Calculated properties

SevenNet-l3i5 (machine-learned potential) predicts that orthorhombic TiNbRh$_{4}$Al$_{2}$ in Pmm2 has a G$_{H}$ of 47.90 GPa, an E$_{VRH}$ of 131.1 GPa, a ν (Hill average) of 0.369, a polycrystalline longitudinal elastic wave velocity v$_{l}$ of 5.244 km/s, a polycrystalline transverse sound velocity of 2.391 km/s and a Debye temperature Θ$_{D}$ from the average sound velocity of 325.2 K.
PBEsol gives monoclinic Ca$_{3}$Cd$_{2}$P$_{4}$ in C2/m a G$_{H}$ of 33.26 GPa, an E$_{VRH}$ of 83.70 GPa, a ν (Hill average) of 0.258, a polycrystalline longitudinal elastic wave velocity v$_{l}$ of 5.035 km/s, a polycrystalline transverse sound velocity of 2.875 km/s and a Debye temperature Θ$_{D}$ from the average sound velocity of 342.1 K.
SevenNet-0 (machine-learned potential) predicts that cubic Hf$_{3}$TaN in Pm$\bar{3}$m has a G$_{H}$ of 47.58 GPa, an E$_{VRH}$ of 129.0 GPa, an elastic tensor component C$_{11}$ of 249.1 GPa, an elastic tensor component C$_{12}$ of 98.79 GPa, an elastic tensor component C$_{44}$ of 34.74 GPa and a ν (Hill average) of 0.356.
PBEsol gives monoclinic In$_{3}$BAsSb$_{3}$ in Pm a G$_{H}$ of 19.98 GPa, an E$_{VRH}$ of 52.98 GPa, a ν (Hill average) of 0.326, an empirically estimated Vickers hardness of 3.016 GPa, a polycrystalline longitudinal elastic wave velocity v$_{l}$ of 3.648 km/s and a polycrystalline transverse sound velocity of 1.853 km/s.